PuAuKSe3 (Cmcm, #63) by r²SCAN+rVV10 shifted to the HSE06 gap → absorption coefficient at 589 nm from direct transitions 14 per μm
TiScN (Pnma, #62) by r²SCAN → main component V_zz of the EFG tensor at Sc 0.40 ×10²¹ V/m², quadrupole asymmetry parameter for scandium 0.16, magnitude of e²qQ/h at the Sc site 2.13 MHz, position of the highest-frequency peak in the scandium NQR spectrum 0.456 MHz, main component V_zz of the EFG tensor at Ti -0.97 ×10²¹ V/m², quadrupole asymmetry parameter for titanium 0.90
InAu6Ti2 (C2/m, #12) by r²SCAN → quadrupole asymmetry parameter for indium 0.03
Pu2N2F7 (Cmmm) by r²SCAN+rVV10 → mean Bader charge on plutonium atoms 2.57 e, mean Bader charge on nitrogen atoms 0.00 e, mean Bader charge on fluorine atoms -0.74 e
OsGdRa2O6 (Fm-3m, #225) by r²SCAN + spin-orbit coupling → MAE/V 1.23 MJ/m³, magnetic anisotropy energy (MAE) 0.59 meV per magnetic atom
V5Rh4Pt (P4/mmm) by r²SCAN + spin-orbit coupling → MAE/V 0.28 MJ/m³, magnetic anisotropy energy (MAE) 0.12 meV per magnetic atom
BiRb2F6 (P21/c, #14) by HSE → calculated bandgap 1.51 eV
BaFeNiAs2 (I-4m2) by r²SCAN + spin-orbit coupling → orbital moment per Fe atom (M ∥ c) 0.045 μB, Fe orbital moment for magnetization along [110] 0.069 μB
Ga6Au3La2 (P-62m, #189), Mössbauer signal from 197Au nuclei by r²SCAN → quadrupole splitting (QS) at the Au site 0.45 mm/s, main component V_zz of the EFG tensor at Au 4.03 ×10²¹ V/m², quadrupole asymmetry parameter for gold 0.61
NbGaO4 (C2/m, #12), O vacancy, 4i site at (0.14, 0, 0.02), under the growth conditions most favorable for the defect by r²SCAN with HSE06 band edges → formation energy ΔE_f with the Fermi level at the center of the bandgap -0.01 eV
BiAuLa (C2/m, #12) by r²SCAN+rVV10 → main component V_zz of the EFG tensor at Au 19.7 ×10²¹ V/m², quadrupole asymmetry parameter for gold 0.23
CuLaSi (P63/mmc, #194), electron carriers by r²SCAN + spin-orbit coupling (remark: The undoped crystal's own electrons and holes change the coefficient by 10 μV/K or more up to 10²¹ per cm³ at 300 K, up to 10²¹ at 600 K and up to 10²¹ at 900 K, and the second set's often at heavier doping and lower temperature too. Those values hang on the overlap, and on giving electrons and holes the same relaxation time. r2SCAN can close a real gap. HSE06 gives these bands no gap) → S at carrier concentration 1e+18 cm⁻³ and T = 600 K -15 μV K⁻¹, S at carrier concentration 1e+19 cm⁻³ and T = 600 K -15 μV K⁻¹
Cr2Ba2CsH11 (I4/mmm, #139) by r²SCAN → Néel point 13 K, magnetic transition temperature from mean-field theory (MFT) 156 K, Θ_CW -160 K, bandwidth of spin-wave excitations 13 meV, fastest spin-wave speed 7.2 km s⁻¹, minimum magnon velocity v_min 2.7 km s⁻¹
ZrInBa2O6 (Fm-3m, #225) by r²SCAN → spin-wave exchange stiffness D 1300 meV Å², exchange stiffness constant A_ex 3.4 pJ/m
Cd2SrP2 (P-3m1, #164), electron carriers by HSE06 + spin-orbit coupling → (S²σ/τ)_max at T = 300 K subject to abs(S) ≥ 100 μV/K 1.6 ×10¹⁰ W/(m K² s), (S²σ/τ)_max at T = 600 K subject to abs(S) ≥ 100 μV/K 32 ×10¹⁰ W/(m K² s)
TiCa4N4 (P-1, #2), La substitutional on Ca, 2i site at (0.26, 0.77, 0.52), under the growth conditions most favorable for the defect by r²SCAN with HSE06 band edges (remark: further charges may be stable) → formation energy at the VBM for charge state +1 -1.89 eV, formation energy at the VBM for charge state -1 3.11 eV
Cs2PdN12 (P21/c, #14), O substitutional on N, 4e site (0.23, 0.52, 0.08) by r²SCAN with HSE06 band edges → zero-phonon line for hole capture in charge state 0 1.56 eV
Pbca PdSe2(001) on Cmc21 HfGeTe4(010) by r²SCAN+rVV10 with HSE06 band edges (remark: this method missed its lab check) → valence-band edge of PdSe2 above that of HfGeTe4 -0.38 eV, conduction-band edge of PdSe2 above that of HfGeTe4 -0.40 eV
MoS2 (0001) [P63/mmc] on AlN (0001)A [P63mc] by r²SCAN+rVV10 → work of separation W_sep 0.72 J/m2, shortest distance across the interface 1.60 Å, interface dipole Δ 0.38 eV
TiSr6O8 (Fm-3m, #225), electron carriers by HSE06 + spin-orbit coupling → S at carrier concentration 1e+18 cm⁻³ and T = 300 K -423 μV K⁻¹, S at carrier concentration 1e+19 cm⁻³ and T = 300 K -230 μV K⁻¹, S at carrier concentration 1e+20 cm⁻³ and T = 300 K -85 μV K⁻¹, S at carrier concentration 1e+21 cm⁻³ and T = 300 K -76 μV K⁻¹
Y2IrPdC (P4/mmm), 193Ir Mössbauer spectrum by r²SCAN → quadrupole splitting (QS) at the Ir site -11.68 mm/s, main component V_zz of the EFG tensor at Ir -75.7 ×10²¹ V/m², quadrupole asymmetry parameter for iridium 0.00
TiVMn2 (P4/mmm) by r²SCAN + spin-orbit coupling → orbital moment per Mn atom (M ∥ c) 0.010 μB, Ti orbital moment for magnetization along the a axis -0.014 μB, Mn orbital moment for magnetization along the a axis 0.010 μB
F-43m CuCl(110) on F-43m SiGe(110) by r²SCAN+rVV10 with dielectric-dependent hybrid r²SCAN band edges (remark: this method missed its lab check) → conduction-band edge of CuCl above that of SiGe -0.67 eV
AuNb3 (Pm-3n, #223) by r²SCAN → lowest plasmon frequency 13.66 eV